Calculated properties

| formula | symmetry | case | theory | remark | isotropic ⁴⁷Ti hyperfine coupling a [MHz] | axial ⁴⁷Ti hyperfine coupling b (A∥ = a + 2b) [MHz] | quadrupole coupling eQVzz/h of ⁴⁷Ti [MHz] | net spin on the atom (in its Voronoi cell) [electrons] |
|---|---|---|---|---|---|---|---|---|
| rutile TiO2 | P42/mnm | vacancy of Ti, charge -1, spin 1/2, about C1 symmetry, nucleus: Ti with 6 O at 1.80 to 2.24 Å, 2.24 Å from the atom with the most spin | PBEsol on HSE06 geometries | this charge is never the stable one; the state is in doubt | 0.67 | -0.43 | -37.6 | 0.001 |